Calculated properties

bare C54-TiSi2(001) vs. a-SiO2 (4.1 OH/nm²), initial uptake of MoCl5 after the inhibitor aniline (100 Pa; a layer with a one-molecule gap in each cell wherever it stays), precursor supplied at 10 Pa / transition-state theory on r2SCAN+rVV10 (no better than guessing on published processes) (remark: this method missed its lab check on sticking probabilities; first steps on ideal surfaces, not a film's selectivity; one patch of a glass that a learned potential made; the slab has a lower form; this approach missed its lab check on selectivity; uptake on SiO2 may be too low; uptake on TiSi2(001) is rough) / log₁₀ of the uptake-rate ratio of TiSi2(001) to SiO2 at 250 °C: 1.0 / log₁₀ of the uptake-rate ratio of TiSi2(001) to SiO2 at 400 °C: 1.7